Calculated properties

With HSE06 on r2SCAN geometries, we obtain for a Ga atom (bonded to 4 O at 1.83 to 1.88 Å) in low-density amorphous InGaZnO<sub>4</sub> (4.75 g/cm³) (defect-free, quenched sample 8) (remark: such values missed their lab check; a learned potential made the glass) a ⁷¹Ga quadrupole coupling C_Q (eQV_zz/h) of -11.5 MHz.